Computed values

Q: What does ωB97X-D3(BJ) give for gaseous Ga(NCO)⁻ (doublet, anion of: (isocyanato)gallium)?
A: The Ga-N internuclear distance is 2.026 Å.

Task: estimate the ωB97X-D3(BJ) result for gaseous Ga(NEt2)2⁻ (singlet, anion of: bis(diethylamido)gallium).
Answer: r(Ga-N) (center to ligand) 1.975 Å and N–Ga–N angle 98 °

Q: What does B3LYP-D4/C-PCM give for the third transition state in the aqueous cleavage of the Ga-N bond of Ga(OH)2(H2O)-NHGa(OH)2(H2O) (a cluster model of GaN) by HF2⁻ with NH4⁺ (3 further explicit waters, etchant at 1 mol/L, its parts already together, a path on which the metal first binds the new group; at this point: Ga-N breaks)?
A: The Ga–N_LG distance (LG: leaving group) is 3.060 Å and the magnitude of the imaginary wavenumber is 120 cm⁻¹.

Q: What does B3LYP-D4/C-PCM give for the first transition state in the aqueous cleavage of the Ga-N bond of [Ga(OH)3-NH2]⁻ (a cluster model of GaN in an alkali) by HCl (3 further explicit waters, etchant at 1 mol/L, its parts already together, a path on which the metal first binds the new group; at this point: Ga-Cl forms)?
A: The Ga–N_LG distance (LG: leaving group) is 2.009 Å, the magnitude of the imaginary wavenumber is 44 cm⁻¹, the incipient Ga–Cl bond length is 3.322 Å and the entering group–reaction centre–leaving group angle is 165 °.

Task: estimate the PBE0-D3(BJ) result for gaseous Ga(hmds)3 (hmds: bis(trimethylsilyl)amido).
Answer: distance from the central Ga to the ligand N atom 1.854 Å, IAO net atomic charge on the central gallium atom 0.96 e and Bader charge of the central Ga atom 1.71 e

Q: What does B3LYP-D4/C-PCM give for the intermediate in the aqueous oxidation of the Ga-N bond of Ga(OH)2(H2O)-NH2 (a cluster model of GaN) by H2O2 (3 further explicit waters, etchant at 1 mol/L, multistep oxidation; at this point: with the bond whole and a new group other than water on the metal)?
A: The Ga–N_LG distance (LG: leaving group) is 1.984 Å.

Q: What does PBE0-D3(BJ) give for gaseous [Ga(NH2)]2?
A: The distance from the central Ga to the ligand N atom is 2.122 Å, the IAO net atomic charge on the central gallium atom is 0.31 e, the Bader charge of the central Ga atom is 0.60 e and the d(M···M), M = central atom is 3.154 Å.

Task: estimate the PBE0-D3(BJ) result for gaseous Ga(NMe2)2(OH).
Answer: distance from the central Ga to the ligand N atom 1.810 Å, distance from the central Ga to the ligand O atom 1.786 Å, IAO net atomic charge on the central gallium atom 1.06 e and Bader charge of the central Ga atom 1.73 e

Q: What does B3LYP-D4/C-PCM give for Ga(OH)2(H2O)-NH2(aq) (before any attack on the bond shown by the dash, its lowest tautomer has a proton moved)?
A: The Ga–N_LG distance (LG: leaving group) is 2.020 Å.

Q: What does B3LYP-D4/C-PCM give for the second transition state in the aqueous cleavage of the Ga-N bond of Ga(OH)2(H2O)-NH2 (a cluster model of GaN) by HF (3 further explicit waters, etchant at 1 mol/L, a path on which the metal first binds the new group; at this point: Ga-N breaks)?
A: The Ga–N_LG distance (LG: leaving group) is 3.053 Å and the magnitude of the imaginary wavenumber is 131 cm⁻¹.

Task: estimate the B3LYP-D4/C-PCM result for the first transition state in the aqueous cleavage of the Ga-N bond of Ga(OH)2(H2O)-NHGa(OH)2(H2O) (a cluster model of GaN) by NH2OH (by its O) (3 further explicit waters, etchant at 1 mol/L, a path on which the metal first binds the new group; at this point: Ga-O forms).
Answer: Ga–N_LG distance (LG: leaving group) 1.978 Å, magnitude of the imaginary wavenumber 97 cm⁻¹, incipient Ga–O bond length 2.774 Å and entering group–reaction centre–leaving group angle 79 °

Q: What does B3LYP-D4/C-PCM give for the second transition state (TS2) in the mechanism by which HF cleaves the Ga–N bond of GaCl2(H2O)-NH2 (a cluster representing GaN) in water (3 further explicit waters, etchant at 1 mol/L, a path on which the metal first binds the new group; at this point: Ga-N breaks and H transfer)?
A: The Ga–N_LG distance (LG: leaving group) is 2.910 Å and the magnitude of the imaginary wavenumber is 148 cm⁻¹.